When CaZn2(BO3)2 [No. 147] is calculated with r2SCAN+rVV10, the mean Bader basin volume (Ca) is 11.5 Å³, the mean Bader basin volume (Zn) is 11.3 Å³, the mean Bader basin volume (B) is 1.5 Å³ and the mean Bader basin volume (O) is 15.2 Å³.